Computed values

We ran ωB97X-D3(BJ) on the reaction of SnCl<sub>2</sub> with CH<sub>3</sub>OH to form Sn(CH<sub>3</sub>O)Cl and HCl in the gas phase and found that its first reactant's reacting Sn–Cl bond length is 2.35 Å, its Sn-Cl Mayer BO (reacting bond, reactant 1) is 1.01, its first reactant's Hirshfeld charge on tin is 0.49 e, its length of the reacting H–O bond in the second reactant is 0.96 Å and its MBO(H–O) for the reacting bond in the second reactant is 0.98. When the reaction BNB* → BN* + B* on Ru(10-15) is calculated with RPBE//rev-vdW-DF2, the E<sub>a</sub> from the adsorbed reactant is 1.21 eV. We ran rev-vdW-DF2 on the dissociation of adsorbed SiCl<sub>4</sub> into adsorbed SiCl<sub>3</sub> and Cl on Cu(111) (remark: not checked against measurements) and found that its reaction energy E<sub>rxn</sub>, non-interacting separate adsorbates is -0.69 eV. When the removal of one surface atom as GaF3(g) on pristine GaAs(110) after adsorption of 6.7 HF/nm² (surface area of 1.35 nm² per cell) is calculated with r2SCAN+rVV10 (remark: not checked against measurements; an upper bound), the lowest removal energy found among the sites, with any ligands supplied by the surface is 2.83 eV. We ran HISS on a Ge<sub>N</sub> center in beta-N<sub>4</sub>Si<sub>3</sub> (P6<sub>3</sub>/m, no. 176) (N site in a shell of 3 Si, mean radius 1.74 Å, charge states 0 and -1 with net moments of 1 μB and 0 μB respectively, the 0 state being metastable) (remark: one charge is never the lowest (negative U); it has rearranged away from the named sites) and found that its generalized coordinate change ΔQ, charge states 0/-1 is 6.49 amu^½ Å and its largest single-atom relaxation between charge states 0 and -1 is 0.71 Å. We ran PBEsol on rescaled r2SCAN geometries on a substrate-free layer, 0.71 nm thick, parallel to the (111) plane of Al<sub>3</sub>Sc (Pm-3m, no. 221) (3 atomic layers thick, top surface covered by an ordered chlorine overlayer at 3.5 atoms nm⁻²) (remark: this method missed its lab check on elements' work functions) and found that its average work function of the top and bottom surfaces is 4.37 eV. When an Al<sub>Hf</sub> center in monoclinic HfO<sub>2</sub> (direction-averaged, q = +1, n<sub>def</sub> = 1e20 cm⁻³, carrier-phonon scattering not included) is calculated with HSE06 (partly with r2SCAN force constants) + T-matrix and Boltzmann transport (remark: the same calculation in r2SCAN missed its lab check on dopants that give free carriers; the defect's scattering is probably a little low; the host's anharmonic force constants fit less well than usual; rough, as a distortion around the defect is nearly unstable), the lattice thermal conductivity at 300 K with defect scattering from force-constant changes only is 9.32 W m⁻¹ K⁻¹. When the band of the antisymmetric deformation of CH3 bonded to N (mixed with the umbrella of CH3 bonded to N; 8 modes per cell) at the reacting site after the step O-H* + SiMe2(NMe2)2 → O-SiMe(NMe2)2* + CH4 on α-cristobalite SiO<sub>2</sub>(101) with a single-silanol density of 4.9 nm⁻² (in-plane cell area of 1.6 nm²) is calculated with r2SCAN+rVV10 (remark: not checked against measurements; the product may have lower forms), the IR intensity per cell with the field normal to the surface is 21 km/mol. When oxygen interstitial close to the amorphous HfO<sub>2</sub>/amorphous SiO<sub>2</sub> interface (1.8 Å into the amorphous HfO2 from interface 2, bonded to 4 Hf at charge +2, bonded to 2 Hf + 1 Si at charge -2) is calculated with HSE06 (remark: one site in one model; includes a wider rearrangement of the stack; the defect moves or rebonds away from this site; not converged with the cell's size; its depth differs with its charge; this method missed its lab check; includes rebonding), the offset ΔQ of the potential energy minima in the configuration coordinate diagram, 0/-2 is 31.5 amu^½ Å. We ran optB88-vdW//rev-vdW-DF2 on chd adsorbed on Mo(321) (chd: 1,3-cyclohexadiene) (remark: the same calculation in rev-vdW-DF2 missed its lab check) and found that its binding energy to the surface (negative if bound) is -2.87 eV and its E<sub>f</sub> (vs. CH<sub>4</sub>(g), H<sub>2</sub>(g)) is 3.64 eV. We ran PW6B95-D3(BJ)//ωB97X-D3(BJ) on the product complex of the gas-phase reaction Al(CH3CH(CH3)O)(CH3)2 + SiH3OH → Al(OSiH3)(CH3)2 + CH3CH(CH3)OH (singlet; second reactant: a molecular model of a lone silanol, in its smallest model; surface modeled: silica) (remark: not checked against measurements) and found that its H − H(separated reactants) at 298 K is -118.3 kJ/mol. We ran ωB97M-V//ωB97X-D3(BJ) on the dissociative (e,2e) reaction of gas-phase TiF<sub>3</sub>(NH<sub>2</sub>) leading to neutral TiF<sub>2</sub>(NH<sub>2</sub>) and the F⁺ ion (remark: not checked against measurements) and found that its thermodynamic threshold (T = 0 K) is 23.07 eV. We ran TASK on r2SCAN geometries on SiGe (F-43m) with Ga on 3.12% of the Si sites (7.3×10²⁰ cm⁻³) (ordered alloy, periodic array of neutral dopants, at the undoped r2SCAN lattice, no spin-orbit coupling) (remark: not checked against measurements) and found that its band velocity at the Fermi surface normalized to the undoped band's (corrected for the dopant array's band folding) is 1, its unfolded spectral weight at the Fermi level is 93 %, its relative Ga weight in the band's Fermi-surface states is 4.1 % and its fraction of the band on the replaced host atom prior to doping, at the Fermi surface is 1.2 %. When Ta(NH)Br<sub>2</sub>_ad + H_ad → Ta(NH)Br_ad + HBr_ad on TaN(10-11) (ε phase, N-terminated) is calculated with harmonic transition-state theory on RPBE//rev-vdW-DF2 (remark: a much lower path may exist; only an estimate, as no saddle converged), the log10 of the forward rate coefficient in s⁻¹ per surface site at 200 °C, for unit coverages of the reactants is -22.4, the log10 of the forward rate coefficient in s⁻¹ per surface site at 300 °C, for unit coverages of the reactants is -15.8, the log10 of the forward rate coefficient in s⁻¹ per surface site at 400 °C, for unit coverages of the reactants is -11.3 and the log10 of the reverse reaction rate per site in s⁻¹ at unit coverages and 300 °C is 4.1. We ran PBE0-D3(BJ)//ωB97X-D3(BJ) on the O⁻ + TaF<sub>2</sub>⁺ ion-pair channel of gas-phase TaOF<sub>2</sub> under electron impact (remark: not checked against measurements) and found that its thermodynamic threshold (T = 0 K) is 14.53 eV. When hydrogen interstitial close to the amorphous Al<sub>2</sub>O<sub>3</sub>/amorphous InGa<sub>3</sub>Zn<sub>2</sub>O<sub>8</sub> interface (z = 4.0 Å into a-InGa<sub>3</sub>Zn<sub>2</sub>O<sub>8</sub> (z = 0 at interface 1), nearest bonded atoms 1 O at q = +1, 1 Ga and 1 Zn at q = -1) is calculated with TASK (remark: one site in one model; shallow levels aren't counted; includes a wider rearrangement of the stack), the stable defect charge at E<sub>F</sub> − E<sub>V</sub> = 0, with E<sub>V</sub> that of a-InGa<sub>3</sub>Zn<sub>2</sub>O<sub>8</sub> is 1 e and the q(E<sub>F</sub> = E<sub>CBM</sub>), a-InGa<sub>3</sub>Zn<sub>2</sub>O<sub>8</sub> is -1 e. When a Zn atom (bonded to 4 O; 2.46 Å from the defect) at interstitial H (charge -1; as a hydroxyl; nearest metals Ga at 2.4 Å, Zn at 2.5 Å, Zn at 2.6 Å, Zn at 2.7 Å and Ga at 2.9 Å) in amorphous In-Ga-Zn oxide (In:Ga:Zn = 1:3:6) is calculated with LAK on r2SCAN geometries (remark: such values missed their lab check; a learned potential made the glass; metals trap two of the electrons, and in HSE06 such forms are almost never as stable as charge +1; includes a lasting rearrangement of the glass), the nuclear quadrupole coupling constant C_Q of ⁶⁷Zn is 21.1 MHz. We ran rev-vdW-DF2 on an 8-layer stack of WSe2 in AbA BcB CaC AbA BcB CaC AbA BcB stacking (sites lettered from the bottom, anions in capitals) (remark: not checked against measurements) and found that its average electrostatic potential at the atoms of layer 8 relative to those of layer 7 (layers numbered from the bottom) is -62.4 mV. When the gas-phase reaction In(NMe2)(OH)2 → In(NMe2)(OH) + OH is calculated with a collision-limit estimate on ωB97M-V//PBE0-D3(BJ) (remark: not checked against measurements), the upper limit of log10 k∞ (k∞ in s⁻¹) at 200 °C is -20.9, the upper limit of log10 k∞ (k∞ in s⁻¹) at 300 °C is -14.0 and the upper limit of log10 k∞ (k∞ in s⁻¹) at 400 °C is -9.2. When acetone adsorbed on Si(100)-(2×1), with one OH and one H on each dimer, and every OH on the same side of the row (undissociated, 0.85 molecules/nm²) is calculated with r2SCAN+rVV10 (remark: at best metastable, as a reacted form is lower in r2SCAN+rVV10), the Bader charge on the adsorbate (net, positive for electron loss) is 0.05 e and the vacuum level shift ΔE<sub>vac</sub> due to adsorption is -0.73 eV. When Al<sub>3</sub>Si<sub>2</sub>Y<sub>2</sub> (C2/m, no. 12) (r2SCAN-relaxed structure, b < c < a) is calculated with r2SCAN + Boltzmann transport with a constant mean free path (remark: this method missed its lab check), the direction-averaged ordinary low-field Hall coefficient R<sub>H</sub> at 295 K (negative for electrons) is 4.88 ×10⁻¹⁰ m³/C. We ran PBE0-D3(BJ)//ωB97X-D3(BJ) on the gas-phase dissociative electron attachment e⁻ + CH2SiMe3 → SiMe3 + CH2⁻ (parent molecule: trimethylsilylmethyl radical) (remark: not checked against measurements) and found that its thermodynamic threshold (T = 0 K) is 3.70 eV. We ran RPBE + dilute-defect thermodynamics on RhSi (Pnma, no. 62) (0.2 atomic percent excess silicon) (remark: the same calculation in r2SCAN missed its lab check on diffusion in compounds; a lower path may exist) and found that its E<sub>a</sub>,eff for V_Rh-mediated diffusion along [001] at 300 °C (formation + migration) is 3.66 eV, its apparent c-axis diffusion activation energy at 300 °C, Rh antisite–vacancy complex mechanism, formation plus migration is 9.92 eV, its apparent c-axis diffusion activation energy at 300 °C, Si antisite–vacancy complex mechanism, formation plus migration is 2.71 eV, its effective E<sub>a</sub> of diffusion by the divacancy mechanism at 300 °C, c direction, sum of formation and migration energies is 5.03 eV and its effective activation energy of Rh interstitial diffusion along the c axis at 300 °C (formation + migration) is 6.17 eV. We ran a collision-limit estimate on r2SCAN-D4//PBE0-D3(BJ) on the gas-phase reaction La(iPr)3 → La(iPr)2 + iPr (remark: not checked against measurements) and found that its upper limit of log10 k∞ (k∞ in s⁻¹) at 200 °C is -5.2, its upper limit of log10 k∞ (k∞ in s⁻¹) at 300 °C is -0.8 and its upper limit of log10 k∞ (k∞ in s⁻¹) at 400 °C is 2.3.